DFT results

Li₂TaNbS₆ (R3, rhombohedral), -1% biaxial strain in the (0001) plane / GGA-PBE / cell volume per atom 19 A^3/atom
InGaP₂ (P3m1, trigonal), +2% uniaxial strain along [11-20] / PBE+D3(BJ) / cell volume per atom 24 A^3/atom